Simulation summary

When hexagonal Sc-Zn-In compound ScZnIn (10-10) (P-62m) (thickness t = 6.6 Å) is calculated with r2SCAN+SOC, the workfunction is 3.87 eV.

We ran DFT (PBEsol) on a thin (100)-oriented layer of V-Rh compound V4Rh5 (~8 Å thick ({110} of the parent cubic lattice), outermost Rh replaced by Co) and found that its workfunction is 4.35 eV.

We ran vdW-DF3-opt1 on tetragonal V-Ni-Ga compound VNiGa2 (1 1 0) (P4/mmm) (thickness t = 7.7 Å) and found that its workfunction is 4.64 eV.

We ran r2SCAN meta-GGA on the (100) surface of AuAgIn (I4mm) (10.7 Å film) (remark: doubtful) and found that its workfunction is 4.42 eV.

We ran DFT (PBEsol) on a (0 0 1)-oriented surface of monoclinic RbCuTe3 (rubidium copper telluride) (C2/c) (thickness t = 11.5 Å) and found that its workfunction is 4.84 eV.

When the (0001) surface of VAu3 (P63/mmc) (9.2 Å film) is calculated with MS1 (remark: not the ground state), the workfunction is 4.72 eV.

We ran r2SCAN meta-GGA on the (10-10) surface of ScAuSn (P63mc) (3.9 Å film) and found that its workfunction is 4.46 eV.

We ran HSE06 hybrid DFT on the (100) surface of MgScHf (P4/nmm) (9.5 Å film) and found that its workfunction is 3.33 eV.

We ran HSE06 hybrid DFT on the (110) surface of CaLa2Zn (P4mm) (10.3 Å film) and found that its workfunction is 2.81 eV.

We ran rev-vdW-DF2 on cubic Au-Cu compound AuCu (1 1 0) (Pm-3m) (thickness t = 6.5 Å) (remark: doubtful) and found that its workfunction is 5.28 eV.

When a (11-20)-oriented surface of rhombohedral FrCrSe2 (francium chromium selenide) (R3m) (thickness t = 3.9 Å) is calculated with DFT (PBEsol), the workfunction is 3.05 eV.

We ran r2SCAN meta-GGA on tetragonal V-Mn-Ru compound V2MnRu3 (1 1 0) (P4/mmm) (thickness t = 8.5 Å) (remark: not the ground state; doubtful) and found that its workfunction is 4.77 eV.